First-principles data

According to r2SCAN, an O atom (neighbours In at 2.12 Å (which has 4 O), In at 2.19 Å (5 O), In at 2.26 Å (4 O), In at 2.46 Å (5 O); 2.33 Å from the defect) at an O vacancy (charge 0; the missing O was bonded to 4 In; nearest metals In at 1.5 Å, In at 2.1 Å, In at 2.2 Å, In at 2.6 Å and Zn at 3.7 Å) in amorphous mixed oxide of indium, gallium and zinc in the atomic proportions 5:1:6 (remark: such values missed their lab check; a learned potential made the glass) has a ¹⁷O quadrupolar coupling constant C_Q of 3.16 MHz and a η (EFG) of 0.21.

According to LAK on r2SCAN geometries, an O atom (bonded to 1 In and 2 Ga; to 1 In, 2 Ga and 1 Zn without the defect; 2.85 Å from the defect) at an O vacancy holding one H (charge -1; as H on metal; the missing O was bonded to 1 In, 1 Ga and 2 Zn; nearest metals Ga at 2.0 Å, In at 2.1 Å, Zn at 2.3 Å, Zn at 2.4 Å and In at 3.6 Å) in amorphous InGaZnO4 (remark: such values missed their lab check; a learned potential made the glass; it may ionize in a larger cell; metals trap two of the electrons, and in HSE06 such forms are almost never as stable as charge +1) has a ¹⁷O quadrupolar coupling constant C_Q of 4.90 MHz.